DFT results

[hybrid DFT (HSE06)] diamond cubic Si [Fd-3m], Sb on Si's site next to interstitial N, charge +1, spin 1/2, about Cs symmetry, nucleus: Si with 4 Si at 2.33 to 2.36 Å, 3.72 Å from the atom with the most spin, mean of 2 alike (remark: sensitive to the k-mesh): net spin on the atom (in its Voronoi cell) = 0.031 electrons, net s spin on the atom (in its PAW sphere) = 0.003 electrons, net p spin on the atom (in its PAW sphere) = 0.010 electrons, net d spin on the atom (in its PAW sphere) = 0.001 electrons
[DD-PBE0 on HSE06 geometries] 4H-silicon carbide, fluorine-vacancy pair (F_i–V_Si), 4H polytype, charge -2, spin 1/2, on the quasi-cubic site of Si, about Cs symmetry, nucleus: Si with 4 C at 1.83 to 1.90 Å, 1.83 Å from the atom with the most spin: net spin on the atom (in its Voronoi cell) = 0.017 electrons
[DD-PBE0 on HSE06 geometries] α-quartz SiO2 [P3221], S on O's site, charge +1, spin 1/2, about C1 symmetry, nucleus: Si with 3 O at 1.58 to 1.59 Å and 1 S at 2.17 Å, 2.17 Å from the atom with the most spin, mean of 2 alike: net spin on the atom (in its Voronoi cell) = -0.003 electrons
[r2SCAN on HSE06 geometries] cubic diamond (carbon), substitutional magnesium dopant (Mg_C), charge 0, spin 1, about C3v symmetry, nucleus: C with 4 C at 1.49 to 1.56 Å, 1.49 Å from the atom with the most spin, mean of 6 alike: net spin on the atom (in its Voronoi cell) = 0.007 electrons
[DD-PBE0 on HSE06 geometries] zinc-blende SiGe [F-43m], P on Ge's site next to a vacancy of Si, an ordered alloy, charge -1, spin 1, about C3v symmetry, nucleus: P with 3 Si at 2.30 Å, part of the defect, 3.72 Å from the atom with the most spin (remark: the ground state is unsure): net spin on the atom (in its Voronoi cell) = 0.014 electrons
[r2SCAN on HSE06 geometries] diamond-cubic germanium, oxygen-vacancy pair (O_i–V_Ge), at the measured lattice, charge -1, spin 1/2, about Cs symmetry, nucleus: Ge with 4 Ge at 2.45 to 2.49 Å, 7.51 Å from the atom with the most spin (remark: probably depends on the cell's size; sensitive to the k-mesh): net spin on the atom (in its Voronoi cell) = 0.026 electrons
[hybrid DFT (HSE06)] wurtzite ZnO [P63mc], Au on Zn's site, charge 0, spin 1/2, about Cs symmetry, nucleus: Au with 3 O at 2.04 to 2.25 Å, part of the defect and with the most spin: net spin on the atom (in its Voronoi cell) = 0.480 electrons, net s spin on the atom (in its PAW sphere) = 0.035 electrons, net p spin on the atom (in its PAW sphere) = 0.015 electrons, net d spin on the atom (in its PAW sphere) = 0.404 electrons
[PBEsol on HSE06 geometries] β-silicon nitride [P63/m, no. 176], hydrogen-vacancy pair (H_i–V_N), charge -3, spin 1/2, on the N site with 3 Si at a mean 1.74 Å, about Cs symmetry, nucleus: Si with 3 N at 1.83 Å and 1 Si at 2.38 Å, 2.38 Å from the atom with the most spin, mean of 2 alike: net spin on the atom (in its Voronoi cell) = 0.182 electrons
[r2SCAN on HSE06 geometries] monoclinic HfO2 [P21/c], Fe on Hf's site, charge -1, spin 5/2, about C1 symmetry, nucleus: Fe with 6 O at 1.96 to 2.30 Å, part of the defect and with the most spin: net spin on the atom (in its Voronoi cell) = 4.196 electrons
[DD-PBE0 on HSE06 geometries] ordered Hf0.5Zr0.5O2 [Pc, no. 7], hydrogen-hydrogen pair (H_i–H_i), polar orthorhombic phase, Hf and Zr in alternate (001) planes, charge -1, spin 1/2, about C1 symmetry, nucleus: Zr with 7 O at 2.06 to 2.33 Å and 1 H at 2.22 Å, 3.71 Å from the atom with the most spin (remark: this charge is never the stable one): net spin on the atom (in its Voronoi cell) = 0.150 electrons
[r2SCAN on HSE06 geometries] β-Ga2O3 [C2/m], Mn on Ga's site, charge +1, spin 3/2, on the Ga site with 6 O at a mean 2.00 Å, about Cs symmetry, nucleus: Mn with 6 O at 1.87 to 1.97 Å, part of the defect and with the most spin: net spin on the atom (in its Voronoi cell) = 2.850 electrons
[r2SCAN on HSE06 geometries] alpha-alumina [R-3c, no. 167], iron replacing aluminum (Fe_Al), charge +2, spin 3/2, about C3 symmetry, nucleus: Fe with 6 O at 1.80 to 1.91 Å, part of the defect and with the most spin: net spin on the atom (in its Voronoi cell) = 2.495 electrons